Simulation summary

## MgAl2O4 spinel, Fe substituting for Al (FeAl)
DD-RSH-CAM results
remark: a further charge may be stable; this method missed its lab check
maximum stable charge state: 2 e
q_min (lowest stable charge state): -1 e

## 2H-WS2:Ta (P63/mmc, 12.5% W-site substitution, [Ta] = 2.3×10²¹ cm⁻³), bulk layered crystal, periodic array of neutral dopants, at the undoped r2SCAN+rVV10 lattice, no spin-orbit coupling
TASK on r2SCAN+rVV10 geometries results
remark: not checked against measurements
dopant scattering strength for holes 0.96 eV from the band edge at scattering vector 1.14 Å⁻¹, as rms matrix element times cell volume: 84 eV Å³

## SiO2(0001) (α-quartz, 9.7 geminal silanols/nm²), C atom (in C11H25HfN3; bonded to 3 H and N; 3.5 Å above the adsorbate-free surface's top heavy atom) of reacted HfCp(NMe2)3 (turned into C11H25HfN3 (with H2 from the slab, on O)), coverage 0.70 per nm²
r2SCAN+rVV10 results
remark: other products may be lower
C–H bond length: 1.09 Å
C–N bond length: 1.47 Å

## neutral Co atom interacting with a neutral Y atom in vacuum, lowest electronic state found, relative to the separate atoms
scalar-relativistic ωB97M-V results
remark: not checked against measurements
energy relative to the separated atoms at R = 0.25 Å: 10703.6 eV
energy relative to the separated atoms at R = 0.3 Å: 7015.9 eV
energy relative to the separated atoms at R = 0.35 Å: 4657.3 eV
energy relative to the separated atoms at R = 0.4 Å: 3237.1 eV
energy relative to the separated atoms at R = 0.45 Å: 2322.9 eV
energy relative to the separated atoms at R = 0.5 Å: 1693.0 eV

## N on O's site in amorphous In-Ga-Zn oxide (In:Ga:Zn = 1:3:2), at an O site originally bonded to Ga at 1.86 Å, Ga at 1.87 Å, Ga at 2.19 Å, In at 2.30 Å
HISS results
remark: a learned potential made the glass; not checked against measurements, and a related check on crystals missed; one site in one model
energy of reaction of ½N2 with the oxygen vacancy of charge 0 to give a filled site of charge -1 (Fermi level at the bottom of the conduction band, negative if energetically favourable): -0.67 eV
energy of reaction of ½N2 with the oxygen vacancy of charge +2 to give a filled site of charge -1 (Fermi level at the bottom of the conduction band, negative if energetically favourable): -2.05 eV

## a-MoO3 with 4.1 OH/nm² (Mo native oxide model), MoCl5 adsorbed on a full inhibitor layer of butanethiol (bound by BuSH + OH* → C4H9S* + H2O; 4.1 per nm²), less one molecule per cell,, 1.46 nm² cell
optB88-vdW//r2SCAN+rVV10 results
remark: not checked against measurements; one patch of a glass that a learned potential made
molecular adsorption energy (negative if bound): -1.11 eV

## polar orthorhombic (Pca21) ZrO2 with uncompensated vacancies on 1.56% of the O sites, stress-free, Zr32O63 cell, single domain, axis 1 the long one and 3 along the polarization as counted from fluorite
r²SCAN results
remark: not checked against measurements
piezoelectric strain constant d33: -2.7 pm/V
piezoelectric strain constant d31: -3.2 pm/V
piezoelectric strain constant d32: -2.9 pm/V
piezoelectric strain constant d15: -3.3 pm/V
piezoelectric strain constant d24: 8.5 pm/V
d33,f (clamped film, along c): -4.55 pm/V

## gas-phase reaction SiH3Br → SiH3 + Br
ωB97M(2)//PBE0-D3(BJ) results
remark: not checked against measurements
enthalpy of reaction at 298 K: 386.4 kJ mol⁻¹

## bare NiAl(110) surface, N atom (bonded to 2 C and Hf, and to Al of the surface; one of 2 alike) of intact adsorbed Hf(NMe2)4, coverage 1.08 per nm²
RPBE ΔSCF on r2SCAN+rVV10 geometries results
remark: its lab check passed, but had no case like this
N 1s BE (vs. EF, one-point calibration to experiment): 398.20 eV

## Ge(001)-(2×1)-Cl surface, neutral B atom on Ge's site, 1.28 nm² cell
HSE06-D3(BJ)//r2SCAN+rVV10 results
remark: r2SCAN+rVV10 missed its lab check
E_seg, 9th → 1st (outermost) layer (negative if favorable): -0.02 eV
segregation energy from the ninth to the second atomic layer, negative if favourable: -0.01 eV
E_seg, 9th → 3rd layer, between dimer rows (negative if favorable): 0.25 eV
E_seg, 9th → 3rd layer, under a dimer row (negative if favorable): -0.03 eV
layer-9-to-layer-4 segregation energy, inter-row position, negative values favour segregation: 0.19 eV
E_seg(9→4), site below a dimer row, negative = favourable: -0.13 eV

## an isolated pair of neutral Cr and Sr atoms, lowest electronic state found, relative to the separate atoms
scalar-relativistic CCSD(T) results
remark: not checked against measurements; less sure, as one determinant describes the pair poorly
energy relative to the separated atoms at R = 1.5 Å: 14.75 eV
energy relative to the separated atoms at R = 1.8 Å: 5.345 eV

## Mo adatom on Ir(110)
transition-state theory on RPBE with PBEsol's prefactor results
remark: the same calculation in r2SCAN+rVV10 missed its lab check on barriers
hopping rate per path in the second easiest direction at 25 °C: 9.3e-15 s⁻¹
hopping rate per path in the second easiest direction at 100 °C: 1.8e-09 s⁻¹
hopping rate per path in the second easiest direction at 250 °C: 0.0018 s⁻¹
hopping rate per path in the second easiest direction at 400 °C: 3.9 s⁻¹

## elementary step Al(CH3CH(CH2)CH3)F* → F* + Al(CH3CH(CH2)CH3)* on the Al/Rh termination of RhAl(110)
harmonic transition-state theory on RPBE//rev-vdW-DF2 results
log10(k1/s⁻¹), forward step, T = 200 °C: 6.3
log10(k1/s⁻¹), forward step, T = 300 °C: 7.5
log10(k1/s⁻¹), forward step, T = 400 °C: 8.3
log10 of the reverse rate constant in s⁻¹ at 300 °C, per site at unit coverages: 11.2

## film of HfO2 on SiO2-covered Si(110), O atom (bonded to 2 Si at 1.62 to 1.64 Å with an angle of 140°; 3.3 Å from the defect's centre; 0.6 Å into the amorphous SiO2 from the Si/SiO2 interface at the channel's lower face) at a Si dangling bond (backed by three Si, a centre of the Pb family) (charge +1; 1.2 Å into the Si from the Si/SiO2 interface at the channel's lower face) in a stack
r2SCAN ΔSCF on HSE06 geometries results
remark: atoms' shifts narrowly missed their lab check; one small model of the interface; a final state kept from drawing electrons into an empty level
O 1s core-level shift relative to the same atom in the defect-free structure: 0.37 eV

## gas-phase reaction Co(dmae)2 → Co(dmae) + dmae, dmae: 2-dimethylaminoethoxo
a collision-limit estimate on ωB97M(2)//PBE0-D3(BJ) results
remark: not checked against measurements; far from the other functionals
maximum possible log10 k∞ at 200 °C, k∞ in s⁻¹: -34.0
maximum possible log10 k∞ at 300 °C, k∞ in s⁻¹: -24.2
maximum possible log10 k∞ at 400 °C, k∞ in s⁻¹: -17.2

## gas-phase reaction Si(NMe2)3(acac) → Si(NMe2)3 + acac, acac: acetylacetonato
r2SCAN-D4//PBE0-D3(BJ) results
remark: not checked against measurements
bond-breaking enthalpy at 298 K: 395.2 kJ mol⁻¹